Simulation summary

Crystal; Space group; System; Functional; Remark; Result
orthorhombic Sc3HfBe8; Fmmm; -; PET-MAD-S 1.6 (machine-learned potential); -; mean atomic volume 13.9 Å³ per atom
tetragonal lutetium tantalate; I4_1/a; -; PBEsol; -; formation energy -3.30 eV/atom
trigonal FeCaTeO6; P312; FM configuration; TASK; -; magnetic moment 0.44 Bohr magnetons per atom
rhombohedral AgAl5SeS7; R3m; -; PBEsol; -; mean atomic volume 18.6 Å³ per atom
In2Al4N3P3; P3m1; -; PET-OMat-S (machine-learned potential); -; "VRH shear modulus G 40.92 GPa; aggregate Young's modulus Y (VRH) 107.5 GPa; elastic stiffness c11 142.6 GPa; elastic stiffness c12 61.48 GPa; elastic stiffness c13 65.17 GPa; elastic stiffness c33 205.0 GPa"
trigonal Bi2ThLi2; P-3m1; -; r²SCAN+SOC; -; electron effective mass m* 0.41 mₑ
Cu2ZnSiSSe3; Cm; -; LC-ωPBE; -; "reflectance (589 nm) 13.05 %; refractive index n (λ = 589 nm) 2.131; 589 nm extinction coefficient 0.000; refractive index n (λ = 193 nm) 2.617; 193 nm extinction coefficient 0.003"
orthorhombic AlCoRuMo; Pmmm; -; PBEsol; without LO-TO splitting; maximum zone-center phonon frequency (no LO-TO splitting) 374 cm^-1